Computed values

Q: What does r2SCAN give for lithium ruthenate in #12?
A: The average net Bader charge per Li atom is 0.90 e, the average net Bader charge per Ru atom is 1.70 e and the average net Bader charge per O atom is -1.17 e.

Task: estimate the r2SCAN result for LiAgZnF$_4$ in #74.
Answer: EFG tensor eigenvalue V$_{zz}$ for Zn -3.93 ×10²¹ V/m², Zn-site field-gradient asymmetry parameter 0.78, unsigned quadrupole coupling constant (QCC) of Zn 11.6 MHz and Zn NQR frequency ν$_{NQR}$ (highest line) 3.18 MHz